GaAl3P4 in P-43m, interstitial Fe, an ordered alloy by DD-RSH-CAM (remark: this charge state isn't settled) -> Fe–P nearest-neighbour bond length for charge +2 2.39 angstrom, Fe–P nearest-neighbour bond length for charge +1 2.37 angstrom, Fe–Al nearest-neighbour bond length for charge 0 2.51 angstrom